Co4ErB (space group P6/mmm) | r²SCAN (remark: metallic, and in good metals electrons carry most of the heat) | ratio of bulk modulus to shear modulus: 2.20 | longitudinal speed of sound: 5.41 km/s | shear-wave speed cs: 2.88 km/s | mean sound velocity vm: 3.21 km/s | Debye temperature θD: 417 K | κph,min: 1.2 W/(m·K)
C12H20N14Ni (space group P-1) | r2SCAN+rVV10 | nickel electric field gradient (Vzz): 4.88 ×10²¹ V/m² | η of the EFG at Ni: 0.29 | magnitude of the Ni quadrupole coupling constant: 19.1 MHz | Ni NQR frequency ν_NQR (highest line): 9.69 MHz
MgAl2TeSe3 (space group P1) | r2SCAN+rVV10 | energy separation between the two highest valence bands: 0.35 eV
PtNiY2O6 (space group P21/c) | HSE06 | largest absolute integrated magnetization in any Ni atomic sphere: 1.69 Bohr magnetons
Ag5SbS6 (space group C2/m) | r²SCAN | real permittivity ε′ at 633 nm: 1.8 | imaginary part of the dielectric constant at a wavelength of 633 nm: 3.8
Ti6Bi7YO24 (space group P1) | r²SCAN | bulk elastic modulus: 89 GPa
InCoMg2 (space group Cmcm) | r²SCAN | m(Mg): -0.03 Bohr magnetons | m(Co): 1.59 Bohr magnetons
In2MnCsCl5 (space group I4/mcm) | r2SCAN+U+rVV10 | basal-plane hole effective mass: 0.61 mₑ | mh* along c: 34 mₑ
InCuSiSe4 (space group I-4) | r2SCAN+rVV10 | electron effective mass m*: 0.21 mₑ
C12H20ClN5 (space group P-1) | r2SCAN+rVV10 | density-of-states mass of conduction electrons: 13 mₑ | effective density of states for electrons at T = 300 K: 1.2e+21 cm^-3 | energy separation to the next conduction band: 0.09 eV | hole effective mass mp*: 13 mₑ | mdh*: 11 mₑ | effective density of states for holes at T = 300 K: 8.8e+20 cm^-3
ScAgRbCl6 (space group C2) | r2SCAN+rVV10 | m(Ag): 0.40 Bohr magnetons
Ru6Zr5Mg (space group Immm) | r²SCAN | unscreened plasma frequency: 4.61 eV | rms electron group velocity at EF: 6.54 ×10⁵ m/s | product of resistivity and mean free path: 16.0 ×10⁻¹⁶ Ω m² | minimum plasma energy ħω_p: 4.22 eV | ωp,max: 5.04 eV | ρ × λ (best axis): 13.1 ×10⁻¹⁶ Ω m²
C14H12O8S (space group P-1) | r2SCAN+rVV10 | sulfur electric field gradient (Vzz): -23.9 ×10²¹ V/m² | η of the EFG at S: 0.35 | magnitude of the S quadrupole coupling constant: 40.1 MHz | S NQR frequency ν_NQR (highest line): 20.5 MHz
HfTiP2 (space group P63mc) | r²SCAN | magnitude of the Ti quadrupole coupling constant: 11.9 MHz | Ti NQR frequency ν_NQR (highest line): 2.54 MHz
HgLiBr3 (space group Cmc21) | r2SCAN+rVV10 | electron effective mass along c: 0.36 mₑ | effective mass of electrons along the crystallographic a axis: 0.47 mₑ | electron effective mass along [010]: 0.72 mₑ
TlBrCl4 (space group C2/c) | r2SCAN+rVV10 | V/N: 32.6 Å³/atom
LaTbS3 (space group Pnma) | r²SCAN | electron effective mass along [010]: 0.44 mₑ | electron effective mass along c: 0.48 mₑ | effective mass of electrons along the crystallographic a axis: 0.50 mₑ
Ni9Ti2Y (space group P4/mmm) | r²SCAN | spectral reflectance R(λ) at 450 nm: 64 % | spectral reflectance R(λ) at 550 nm: 64 % | spectral reflectance R(λ) at 633 nm: 64 % | spectral reflectance R(λ) at 650 nm: 65 %
Ni2MgLaGe2 (space group P-3m1) | r²SCAN | unscreened plasma frequency: 4.40 eV | rms electron group velocity at EF: 4.53 ×10⁵ m/s | product of resistivity and mean free path: 12.4 ×10⁻¹⁶ Ω m² | minimum plasma energy ħω_p: 3.57 eV | ωp,max: 4.76 eV | ρ × λ (best axis): 10.5 ×10⁻¹⁶ Ω m²
AlNa3Sb2 (space group Ibam) | r2SCAN+rVV10 | energy separation between the two highest valence bands: 0.00 eV
ZrAsTe (space group Immm) | r²SCAN | formation enthalpy: -1.02 eV atom⁻¹
Sn3AgCa2 (space group Cm) | r²SCAN | first-neighbor distance r(Ag–Sn): 2.79 Å | first-neighbor distance r(Ca–Sn): 3.30 Å
C12H14O16Zn3 (space group P-1) | HSE06 | theoretical smallest valence-to-conduction band separation at the same k-point: 6.55 eV | theoretical band-gap energy (incl. SOC): 6.52 eV
LiNpTi2O8 (space group C2/m), 237Np Mössbauer spectrum | r²SCAN | isomer shift at Np nuclei (NpAl2 standard): -82 mm/s | nuclear quadrupole coupling constant of neptunium: 184.36 mm/s | neptunium electric field gradient (Vzz): 94.2 ×10²¹ V/m² | η of the EFG at Np: 0.08